Experiment gives P2S3 (phase not stated) a formation enthalpy of -19.2 kcal/mol (relative to white phosphorus). Calculations on monoclinic tetraphosphorus hexasulfide (P4S6) [#11] with r2SCAN+D4 yield an E_f of -0.2 eV/atom.

With DFT-r2SCAN, we obtain for cubic Ag2MnWO6 [#225] an E_f of -1.5 eV/atom.

With r2SCAN+rVV10, we obtain for monoclinic FeTa2S6 [#8] an E_f of -1.0 eV/atom.

With r2SCAN+rVV10, we obtain for rhombohedral CsIF [#166] an E_f of -1.9 eV/atom.

Calculations on V6BeSi [Pm-3] with DFT-PBE yield an E_f of -0.2 eV/atom.

With DFT-r2SCAN, we obtain for tetragonal TaZnAl [#91] an E_f of -0.3 eV/atom.

Calculations on cubic Mn4Ni3Sb4 [#215] with DFT-PBE yield an E_f of -0.1 eV/atom.

With r2SCAN+U, we obtain for Na2FeO3 [Fddd] an E_f of -1.6 eV/atom.

With DFT-r2SCAN, we obtain for triclinic Li6ReO6 [#2] an E_f of -2.1 eV/atom.

Calculations on tetragonal CaPb4Te5 [#139] with r2SCAN+rVV10 yield an E_f of -0.8 eV/atom.

Calculations on VMo3Si8 [P4/mmm] with DFT-r2SCAN yield an E_f of -0.4 eV/atom.

Calculations on MgHfO3 [R3c] with r2SCAN0 yield an E_f of -3.5 eV/atom.

With PBE+U, we obtain for monoclinic FeSbOF6 [#9] an E_f of -2.4 eV/atom.

Calculations on trigonal BaGa2Ge2 [#164] with DFT-r2SCAN yield an E_f of -0.4 eV/atom.

Calculations on tetragonal K2Na5O2I3 [#139] with DFT-r2SCAN yield an E_f of -1.5 eV/atom.

Calculations on SrCaBiS4 [P-1] with r2SCAN+rVV10 yield an E_f of -1.5 eV/atom.

Calculations on La4C [Pm-3m] with DFT-r2SCAN yield an E_f of 0.0 eV/atom.

With r2SCAN+rVV10, we obtain for monoclinic lead zinc tungstate (Pb2ZnWO6) [#8] an E_f of -1.8 eV/atom.

With DFT-r2SCAN, we obtain for antiperovskite FeCo3N an E_f of 0.0 eV/atom.

With DFT-r2SCAN, we obtain for Mo3Zn5Al4 [I4/mmm] an E_f of -0.2 eV/atom.

Calculations on orthorhombic sodium aluminum tetrafluoride (NaAlF4) [#63] with r2SCAN+rVV10 yield an E_f of -3.6 eV/atom.

With HSEsol, we obtain for CsAgTe [Cmcm] an E_f of -0.7 eV/atom.

With r2SCAN+rVV10, we obtain for orthorhombic RbPd4B2 [#65] an E_f of 0.0 eV/atom.

Calculations on orthorhombic Na2CoO3 [#36] with DFT-HSE06 yield an E_f of -1.3 eV/atom.